DFT-HSE06 run on monoclinic ZrO2 [P21/c], La on Zr's site next to N on O's site, charge +3, spin 1/2, on the O site with 3 Zr at a mean 2.09 Å, about C1 symmetry, nucleus: O with 1 N at 1.34 Å, 2 Zr at 2.19 to 2.44 Å and 1 La at 2.40 Å, 1.34 Å from the atom with the most spin finished: Fermi contact hyperfine coupling a_iso of ¹⁷O = -16.2 MHz, axial component of the ¹⁷O hyperfine tensor, (A∥ − A_iso)/2 = -28.3 MHz, quadrupolar coupling constant χ of oxygen-17 = -11.8 MHz, asymmetry of the EFG tensor = 0.42, site spin magnetisation (Voronoi-cell integration) = 0.151 electrons, Ns↑ − Ns↓ in the atom's PAW sphere = 0.002 electrons
DFT-HSE06 run on ferroelectric orthorhombic hafnium dioxide, Ti-Si pair (Ti(Hf)–Si(Hf)), charge +1, spin 1/2, about C1 symmetry, nucleus: O with 3 Hf at 2.00 to 2.23 Å, 2.79 Å from the atom with the most spin (remark: a lower, rearranged state exists; the electron may be partly the host's own) finished: Fermi contact hyperfine coupling a_iso of ¹⁷O = -6.86 MHz, axial component of the ¹⁷O hyperfine tensor, (A∥ − A_iso)/2 = -6.09 MHz, quadrupolar coupling constant χ of oxygen-17 = 1.85 MHz, asymmetry of the EFG tensor = 0.46, site spin magnetisation (Voronoi-cell integration) = 0.033 electrons, Ns↑ − Ns↓ in the atom's PAW sphere = 0.001 electrons
DFT-HSE06 run on α-aluminium oxide, Au incorporated on the Al sublattice (Au(Al)), charge +1, spin 1/2, about C1 symmetry, nucleus: O with 3 Al at 1.84 to 2.00 Å and 1 Au at 2.16 Å, 2.16 Å from the atom with the most spin finished: Fermi contact hyperfine coupling a_iso of ¹⁷O = -75.2 MHz, axial component of the ¹⁷O hyperfine tensor, (A∥ − A_iso)/2 = -40.0 MHz, site spin magnetisation (Voronoi-cell integration) = 0.226 electrons, Ns↑ − Ns↓ in the atom's PAW sphere = 0.010 electrons, integrated p spin density inside the atomic PAW sphere = 0.200 electrons